According to r2SCAN+rVV10, Sb substituting for Nb in NbMoSe2Te2 in P-6m2 (1 in 4) has a substitutional energy of 3.52 eV.
At the PET-OMat-S (machine-learned potential) level, Cl at the Se position (site 1 of 3) in ordered WSe₁.₅Te₀.₅ in P3̄m1, no. 164 (1 out of 18) (remark: doubtful: it includes the strain energy of another functional's geometry) shows a substitutional energy of 0.57 eV.
At the DFT-LDA level, Zn at the Si position in Mo₅B₂Si in Fmmm, no. 69 (1 out of 4) (remark: doubtful: it includes the strain energy of another functional's geometry) shows a substitutional energy of 1.39 eV.
At the rVV10 level, Au at the Ag position in Li₂AgSn in F4̄3m, no. 216 (1 out of 8) (remark: doubtful: it includes the strain energy of another functional's geometry) shows a substitutional energy of -0.61 eV.
According to GGA-PBE, Pb at the Al position in AlB₂P₃ in P3m1, no. 156 (1 out of 4) has a substitutional energy of 3.38 eV.
At the DFT-LDA level, Ga substituting for Pb in PbZnS2 in P63mc (1 in 8) (remark: doubtful: it includes the strain energy of another functional's geometry) shows a substitutional energy of 0.06 eV.
According to GGA-PBEsol, Si at the Sc position in ScAl₂N₃ in P6₃mc, no. 186 (1 out of 6) has a substitutional energy of 1.48 eV.
At the GGA-PBEsol level, Ge at the P position (4-fold site) in orthorhombic tungsten diphosphide (1 out of 24) shows a substitutional energy of 1.00 eV.
According to GGA-PBEsol, S at the Te position (site 3 of 5) in Mg₂BeCd₂Te₅ in Cm, no. 8 (1 out of 15) (remark: doubtful: it includes the strain energy of another functional's geometry) has a substitutional energy of -0.98 eV.
At the PET-MAD-S 1.6 (machine-learned potential) level, Ga substituting for Sn in SnGe2SiO8 in C2/m (1 in 4) shows a substitutional energy of 0.38 eV.
According to GGA-PBEsol, Cd at the Li position in antifluorite lithium sulfide (1 out of 32) (remark: doubtful: it includes the strain energy of another functional's geometry) has a substitutional energy of 3.31 eV.
At the PET-OMat-S (machine-learned potential) level, Pb at the In position in YSc₂In₂N₅ in R3̄m, no. 166 (1 out of 6) shows a substitutional energy of 2.20 eV.
According to GGA-PBEsol, B at the Zn position in ilmenite-type zinc metastannate (1 out of 8) has a substitutional energy of 0.26 eV.
At the r²SCAN level, V substituting for Ti in HfZrTi2N4 in P-1 (1 in 8) shows a substitutional energy of 1.60 eV.
At the PBE+D3 level, Ga substituting for Si in La2Si3O9 in P63/m (1 in 6) (remark: doubtful: it includes the strain energy of another functional's geometry) shows a substitutional energy of 5.06 eV.
According to PET-OMat-S (machine-learned potential), Nb at the Cr position in rock salt chromium monocarbide (1 out of 16) has a substitutional energy of -0.16 eV.